| compound | space group | system | observed | method | calculated E$_{gap}$ [eV] |
|---|---|---|---|---|---|
| KScZr$_{2}$O$_{6}$ | P4/mmm, #123 | - | - | DFT (PBE) | 1.67 |
| CdZnW$_{2}$O$_{8}$ | P2, #3 | +3% uniaxial strain along [010], other dimensions held | - | HSE06@PBE | 4.67 |
| In$_{3}$GaSe$_{3}$S | P3m1, #156 | +6.75% shear strain between [1-100] and [0001] | - | DFT-LDA | 0.27 |
| Zr$_{3}$Si$_{3}$N$_{8}$ | P-6, #174 | - | - | HSEsol | 3.17 |
| CsO$_{3}$Cl | R3m, #160 | -0.75% biaxial strain in the (11-20) plane | - | PBE0@PBE | 7.83 |
| cubic BN | - | +3% uniaxial strain along [111], other dimensions held | unstrained BN (zincblende, F-43m): band gap = 6.36 eV (298 K) | PBE+D4 | 4.37 |
| RbAu$_{2}$Br$_{3}$ | Cmcm, #63 | - | - | HSE06@PBE | 2.31 |
| CO$_{2}$ | P6$_{2}$22, #180 | - | - | GW (G0W0 from PBEsol) | 9.32 |